Computed values

According to r2SCAN+rVV10, rhombohedral Ag2Br6W (R-3) (+0.75% (0001) biaxial strain) has a reflectance at 589 nm of 16.57 %, a refractive index at 589 nm of 2.091, an extinction coefficient at 589 nm of 0.686, a refractive index at 193 nm of 2.324 and an extinction coefficient at 193 nm of 0.911.

According to r2SCAN, TiTaCr$_{2}$N$_{4}$ (Pmm2, no. 25) (at a pressure of 4.5 GPa) (remark: doubtful) has a reflectance at 589 nm of 47.99 %, a refractive index at 589 nm of 1.932 and a refractive index at 193 nm of 2.339.

At the r2SCAN+rVV10 level, GeSe (I4/mmm, no. 139) shows a reflectance at 589 nm of 71.75 %, an extinction coefficient at 589 nm of 5.995, a refractive index at 193 nm of 0.758 and an extinction coefficient at 193 nm of 1.314. In experiments on GeSe (Pnma), the refractive index is 4.25 (at 589 nm).

At the r2SCAN level, Ti2NbMn3 (P4/mmm) (-2.25% uniaxial strain along [001], other dimensions held) shows a reflectance at 589 nm of 56.67 %, a refractive index at 589 nm of 5.045, an extinction coefficient at 589 nm of 3.167, a refractive index at 193 nm of 0.754 and an extinction coefficient at 193 nm of 2.759.

At the r2SCAN+D3(BJ) level, P (Pm$\bar{3}$m, no. 221) shows a reflectance at 589 nm of 84.98 %, a refractive index at 589 nm of 1.086, an extinction coefficient at 589 nm of 4.957, a refractive index at 193 nm of 1.894 and an extinction coefficient at 193 nm of 2.451. Experiment gives P (yellow, I-43m) a refractive index of 2.1168.

At the rSCAN level, Cs$_{4}$Sr$_{2}$Cl$_{4}$IBr$_{3}$ (Amm2, no. 38) (remark: doubtful) shows a reflectance at 589 nm of 6.636 %, a refractive index at 589 nm of 1.694, an extinction coefficient at 589 nm of 0.000 and an extinction coefficient at 193 nm of 0.590.

At the r2SCAN level, TaFeGa$_{5}$ (P4/mmm, no. 123) ((001) biaxial strain, ε = -0.75%) shows a reflectance at 589 nm of 49.72 %, a refractive index at 589 nm of 3.390, an extinction coefficient at 589 nm of 2.774, a refractive index at 193 nm of 1.609 and an extinction coefficient at 193 nm of 3.206.

At the PBEsol level, MgTaCo$_{4}$Ga$_{2}$ (P4/mmm, no. 123) shows a reflectance at 589 nm of 51.10 %, a refractive index at 589 nm of 3.231 and a refractive index at 193 nm of 1.968.

At the PBEsol level, V$_{2}$CrGaO$_{6}$ (R3, no. 146) shows a reflectance at 589 nm of 25.94 %, a refractive index at 589 nm of 2.666, an extinction coefficient at 589 nm of 0.980, a refractive index at 193 nm of 2.305 and an extinction coefficient at 193 nm of 1.443.

According to PBEsol, RuNiAu5Al (Pmm2) (on the lattice of RuNiCu5Al) has a reflectance at 589 nm of 60.40 %, a refractive index at 589 nm of 2.784, an extinction coefficient at 589 nm of 3.715, a refractive index at 193 nm of 1.795 and an extinction coefficient at 193 nm of 1.611.

According to r2SCAN, Lu2Mo2C3 (C2/m) has a reflectance at 589 nm of 44.98 %, a refractive index at 589 nm of 3.277, an extinction coefficient at 589 nm of 2.352, a refractive index at 193 nm of 2.127 and an extinction coefficient at 193 nm of 2.033.

At the PBEsol level, KAgCl$_{3}$ (C2/c, no. 15) (remark: doubtful: two programs disagree under PBEsol) shows a reflectance at 589 nm of 10.09 %.

According to PBEsol, Ga$_{3}$B$_{3}$As$_{4}$Sb$_{2}$ (P3m1, no. 156) has a reflectance at 589 nm of 39.10 %, a refractive index at 589 nm of 4.198, an extinction coefficient at 589 nm of 0.743, a refractive index at 193 nm of 1.125 and an extinction coefficient at 193 nm of 2.807.

According to TPSS, CoB (Pnma, no. 62) ((100) biaxial strain, ε = +1.5%) has a reflectance at 589 nm of 60.53 %, a refractive index at 589 nm of 2.853, an extinction coefficient at 589 nm of 3.750, a refractive index at 193 nm of 2.075 and an extinction coefficient at 193 nm of 1.977.

According to r2SCAN+D3(BJ), CaO$_{4}$ (P2/m, no. 10) has a reflectance at 589 nm of 31.47 %, a refractive index at 589 nm of 0.332, an extinction coefficient at 589 nm of 0.404, a refractive index at 193 nm of 1.988 and an extinction coefficient at 193 nm of 0.259.

At the r2SCAN level, Bi$_{2}$Ir$_{2}$O$_{7}$ (Fd$\bar{3}$m, no. 227) ((111) biaxial strain, ε = +0.75%) shows a reflectance at 589 nm of 11.36 %, a refractive index at 589 nm of 1.948, an extinction coefficient at 589 nm of 0.317, a refractive index at 193 nm of 1.695 and an extinction coefficient at 193 nm of 1.870.

According to PBEsol, D022 NbAl$_{3}$ has a reflectance at 589 nm of 52.97 %, a refractive index at 589 nm of 4.678, an extinction coefficient at 589 nm of 2.747, a refractive index at 193 nm of 1.260 and an extinction coefficient at 193 nm of 3.273.

At the PBEsol level, Y$_{2}$FeC (Immm, no. 71) (ferromagnetically ordered) shows a reflectance at 589 nm of 43.92 %, a refractive index at 589 nm of 2.038, an extinction coefficient at 589 nm of 2.304, a refractive index at 193 nm of 1.469 and an extinction coefficient at 193 nm of 1.416.

At the r2SCAN level, SiSn (Pm$\bar{3}$m, no. 221) shows a reflectance at 589 nm of 92.25 %, a refractive index at 589 nm of 1.212, an extinction coefficient at 589 nm of 7.596, a refractive index at 193 nm of 0.248 and an extinction coefficient at 193 nm of 2.373.

At the rev-vdW-DF2 level, PbS$_{3}$ (P2$_{1}$/m, no. 11) (at a pressure of 1.5 GPa) shows a reflectance at 589 nm of 41.45 %, a refractive index at 589 nm of 2.627, an extinction coefficient at 589 nm of 2.189, a refractive index at 193 nm of 1.306 and an extinction coefficient at 193 nm of 1.753.

According to r2SCAN, Hf$_{2}$Ir$_{2}$Co$_{2}$ZnIn (P$\bar{4}$m2, no. 115) has a reflectance at 589 nm of 48.83 %, a refractive index at 589 nm of 4.245, an extinction coefficient at 589 nm of 2.382 and a refractive index at 193 nm of 1.717.

At the MVS level, CaBi$_{2}$NbO$_{6}$ (R3, no. 146) shows a reflectance at 589 nm of 14.67 %, a refractive index at 589 nm of 2.057, an extinction coefficient at 589 nm of 0.545, a refractive index at 193 nm of 2.339 and an extinction coefficient at 193 nm of 1.607.

According to r2SCAN, Pd$_{4}$Au$_{5}$ (C2/m, no. 12) has a reflectance at 589 nm of 61.41 % and an extinction coefficient at 193 nm of 1.514.

At the PBEsol level, Au2Ag2Ga (P4/mbm) shows a reflectance at 589 nm of 75.18 %, a refractive index at 589 nm of 1.133, an extinction coefficient at 589 nm of 3.703 and an extinction coefficient at 193 nm of 1.415.